Computed values

When Pd substituting for Ag in CsCl-type LaAg in Pm-3m (1 in 16) is calculated with HSE, the density of states within about 0.4 eV of the Fermi level is 0.769 states/eV per atom.

We ran r²SCAN on Y4BiAsTe2 in P2/m and found that its density of states within about 0.4 eV of the Fermi level is 0.378 states/eV per atom.

When a 2D sheet of FeNb2S6 is calculated with r²SCAN, the density of states within about 0.4 eV of the Fermi level is 0.200 states/eV per atom, the spin polarisation near the Fermi level is -19.20 % and the largest spin moment on one atom is 2.529 μB.

We ran GGA-PBEsol on B substituting for C (next to 4 Ge) in Ge6Si5C3 in Cm (1 in 6) and found that its density of states within about 0.4 eV of the Fermi level is 0.106 states/eV per atom.

When the Y_Ir defect in face-centered cubic iridium (1 out of 27) is calculated with GGA-PBEsol, the density of states within about 0.4 eV of the Fermi level is 0.926 states/eV per atom.

When La3Ir7Rh2 in C2/m is calculated with HISS, the density of states within about 0.4 eV of the Fermi level is 0.560 states/eV per atom.

We ran SCAN on Sc4SnSbTe2 in P2/m and found that its density of states within about 0.4 eV of the Fermi level is 0.363 states/eV per atom.

When Ag substituting for Rh in Ca2RhNiGe2 in P-4m2 (1 in 4) is calculated with HSE03, the density of states within about 0.4 eV of the Fermi level is 0.578 states/eV per atom.

We ran r²SCAN on the Ni_Au defect in Au2Ag7 in P-31m (x_Ni = 25%) and found that its density of states within about 0.4 eV of the Fermi level is 0.347 states/eV per atom.

When the neutral V_P defect in CaPt4P2 in P42/mnm (28-atom host supercell) is calculated with v2-sregTM, the density of states within about 0.4 eV of the Fermi level is 0.447 states/eV per atom.

We ran r²SCAN on the La_Sr defect (20-fold site) in SrCu3 in C2/m (1 out of 9) and found that its density of states within about 0.4 eV of the Fermi level is 0.458 states/eV per atom.

We ran GGA-PBEsol on the As_Si defect in MoIrSi in Pnma (1 out of 8) and found that its density of states within about 0.4 eV of the Fermi level is 0.691 states/eV per atom.

We ran WC on Hf2TaMoGe2 in Pmc21 and found that its density of states within about 0.4 eV of the Fermi level is 0.295 states/eV per atom.

When the neutral Pd_Se defect in PdBiSe in P213 (24-atom host supercell) is calculated with HSE, the density of states within about 0.4 eV of the Fermi level is 0.328 states/eV per atom.

We ran HSE on the neutral V_Cu defect in Heusler HfCu2Al in Fm-3m (32-atom host supercell) and found that its density of states within about 0.4 eV of the Fermi level is 0.238 states/eV per atom.

We ran HSE06+D3(BJ) on a neutral S vacancy (site 5 of 6) in TiSn3S6Te2 in P3m1 (36-atom cell) and found that its density of states within about 0.4 eV of the Fermi level is 0.167 states/eV per atom.